DFT results

LaScSe4Tl2 (P2/m), Hf_Sc center, substituted fraction x = 1/4
functional: DFT-HSE06
theoretical max. energy gap near EF: 1.370 eV
theoretical HOMO-LUMO energy gap ΔEHL: 0.000 eV